First-principles data

| crystal | symmetry | theory | remark | net magnetic moment μ [Bohr magnetons per atom] |
|---|---|---|---|---|
| CuPd<sub>2</sub>Fe | I4/mmm, tetragonal | DFT-r2SCAN | - | 0.98 |
| CrV2O4(O2) | Pc | r2SCAN+U | - | 0.00 |
| CrRa<sub>2</sub>F<sub>6</sub> | I4/mmm, tetragonal | r2SCAN+U | the magnetic order is undecided | 0.44 |
| V<sub>2</sub>LiO<sub>4</sub> | P2/m, monoclinic | r2SCAN+U | - | 0.43 |
| RhPdLiF<sub>6</sub> | P-31c, trigonal | DFT-PBE | - | 0.00 |
| Pb<sub>2</sub>SrBa<sub>2</sub>O<sub>7</sub> | Cc, monoclinic | DFT-r2SCAN | - | 0.00 |
| Gd<sub>3</sub>Sr<sub>2</sub>Rb<sub>3</sub>O<sub>8</sub> | R-3m, rhombohedral | DFT-PBE | - | 0.44 |
| MnOHBr | P3m1, trigonal | r2SCAN+rVV10 | - | 0.00 |
| BaI<sub>2</sub> | Fm-3m, cubic | r2SCANh | - | 0.00 |
| Ni<sub>3</sub>LiO<sub>4</sub> | I4<sub>1</sub>32, cubic | r2SCAN+U | the magnetic order is undecided | 0.12 |
| Pt2Te3Se | P-3m1 | r2SCAN+rVV10 | - | 0.00 |
| RuCaSi | P4/nmm, tetragonal | DFT-r2SCAN | - | 0.00 |
| GaDy | Cmcm, orthorhombic | DFT-PBE | 4f moments left out | 0.00 |
| TiSrN<sub>2</sub> | P4/nmm, tetragonal | DFT-r2SCAN | - | 0.00 |
| ScKRb<sub>2</sub>F<sub>6</sub> | I4/m, tetragonal | DFT-PBE | - | 0.00 |
| BiAsP<sub>2</sub>Se<sub>6</sub> | P1, triclinic | vdW-DF-cx | - | 0.00 |
| RbO<sub>3</sub> | P2<sub>1</sub>/c, monoclinic | DFT-r2SCAN | - | 0.00 |
| Zn<sub>3</sub>Ni<sub>4</sub>Sc | P4/mmm, tetragonal | DFT-PBE | - | 0.00 |
| NaGd4As3S2 | R-3m | r2SCAN+rVV10 | the magnetic order is undecided | 2.80 |
| YCl<sub>2</sub>F | P6<sub>3</sub>/mmc, hexagonal | r2SCAN+rVV10 | - | 0.00 |
| BaSbO<sub>5</sub>H<sub>3</sub> | P-1, triclinic | r2SCAN+rVV10 | - | 0.00 |
| Nb2Pd3Be12Ga2 | R-3m | DFT-r2SCAN | - | 0.00 |
| Bi<sub>2</sub>HgRa<sub>2</sub> | Ibam, orthorhombic | r2SCAN+rVV10 | - | 0.00 |
| RbCuO | Cmcm | r2SCAN+rVV10 | - | 0.00 |